DFT results

* diffusion of the pair of substitutional As and a vacancy on Si sites along the coincidence interface of tetragonal WSi2(110) with Ti-terminated TiN(111), 4:9 heterointerface supercell, azimuthal angle 0.2°, misfit strain of 1.2% and 0.4% accommodated in TiN: DFT-PBEsol (remark: the same calculation in r2SCAN missed its lab check; an idealized interface) segregation energy from the same defect in bulk WSi2 (negative if bound) -0.91 eV
* diffusion of the pair of substitutional Ag and a vacancy on Si sites along the (211) twin boundary in C11b WSi2: DFT (r2SCAN) (remark: not checked against measurements; may be too low, as the bulk's cell is small) segregation energy from the same defect in bulk WSi2 (negative if bound) -2.89 eV